Rh (Fm-3m), In on Rh's site at the intrinsic stacking fault on (111) by r2SCAN (remark: this method missed its lab check) => change in fault energy per 1% of sites, estimated for a dilute random solid solution -9.6 mJ/m²
ruthenium (P63/mmc), substitutional In solute on the Ru site at the (0001) deformation fault (I2) by r2SCAN (remark: this method missed its lab check; the reference site may not be converged) => change in fault energy per 1% of sites, estimated for a dilute random solid solution -42.0 mJ/m²